Formula & Symmetry & Case & Theory & Remark & Result \\
\hline
As$_{2}$FeGaO$_{6}$ & R3m & - & LDA & not the ground state; doubtful & hole mass (harmonic mean over directions) 2.180 m_e \\
ordered Al$_{2}$Sb$_{0.5}$As$_{0.5}$Bi & P$\bar{4}$m2 & 1 + 1 superlattice & revPBE & doubtful: it includes the strain energy of another functional's geometry & formation energy -0.10 eV/atom \\